Calculated properties

* rhombohedral ordered Sr0.5Ca0.5F2 [R-3m], (0001) facet, F termination above Sr, from the bulk band edges: HSE06 CBM depth below vacuum 0.23 eV